Bi1 Ni1 Se1, (001) slab, approximately 9 Å thick, with Sb on the outermost Bi sites
functional: PBEsol
calculated VBM–CBM gap: 0.00 eV